DFT results

the reaction SiF3N(CH3)2* → SiF2N(CH3)2* + F* on Si-terminated MnP-type RhSi(011) (axes b < a < c) by RPBE//rev-vdW-DF2 (remark: the saddle is mainly another motion than the bond's breaking) => transition-state level on the energy profile, with the gas-phase reactant as zero 0.59 eV
α-quartz SiO₂, interstitial fluorine, defect charge -1, C1 point symmetry by HSE06 at r²SCAN's lattice => F–Si bond length at the defect 1.705 Å
CH3N(CH2)CH3 adsorbed on Ni(111) by rev-vdW-DF2 (remark: this method missed its lab check) => E_f [CH₄(g)/NH₃(g)/H₂(g) reference] 2.00 eV
fluorinated monoclinic HfO2(-111), with 18.3 F per nm², C atom (bonded to 3 H and Si; one of 2 alike) of intact adsorbed SiMe2(NMe2)2, coverage 0.76 per nm² by r²SCAN ΔSCF on r²SCAN+rVV10 geometries (remark: not checked against measurements; the surface is metastable, as it has a lower form; a bond of the surface opens) => C 1s core-level binding energy minus that of C bonded to 3 H and one Si in SiMe2(NMe2)2(g) 2.53 eV, initial-state component of the C 1s chemical shift with respect to C with one Si and 3 H neighbours in bis(dimethylamino)dimethylsilane vapour 3.22 eV, core-hole screening component of the C 1s XPS chemical shift (relative to C with 3 H and one Si as bonded neighbors in SiMe2(NMe2)2 vapor) -0.69 eV
adsorbed SiHF₂ on the Si-terminated (011) facet of IrSi (axes chosen so that b < a < c) by optB88-vdW//rev-vdW-DF2 (remark: the same calculation in rev-vdW-DF2 missed its lab check) => E_f [HF(g)/SiH₄(g)/H₂(g) reference] -3.97 eV
N impurity at the bcc Mo Σ5 (310)[001] symmetric tilt GB, interstitial, 3.19 solute atoms/nm² by PBEsol + Landauer transport (remark: the same calculation in r2SCAN missed its lab check on pure metals' clean boundaries) => added area-specific resistance vs. the undoped boundary 0.327 fΩ m², AR 0.964 fΩ m², average electron reflection coefficient 55.0 %, Landauer conductance per unit cross-sectional area 0.5702 ×10¹⁵ S/m²
gas-phase ion-pair formation e⁻ + SiMeBr2 → SiMeBr⁺ + Br⁻ + e⁻ by r²SCAN-D4//ωB97X-D3(BJ) (remark: not checked against measurements) => 0 K thermochemical threshold energy 7.87 eV
TiO₂ (rutile), (100) film strained 50% of the way to the lattice of RuO2, space group Pnn2, the ideal rutile cell's axes, single domain at 0 K and fixed strain by DFT (PBEsol) (remark: the same calculation in r2SCAN+rVV10 missed its lab check; functionals disagree on how polar it is; the field probably drives it into or near another form; the cell is polar, so this may be a frozen ferroelectric's response; undoped rutile TiO2 comes out much too soft) => effective out-of-plane k value over ±1 MV/cm 373, P(1 MV/cm) − P(0) along the film normal 32.92 μC/cm2, energy stored per unit volume at a through-thickness field of 1 MV/cm 22.51 J/cm³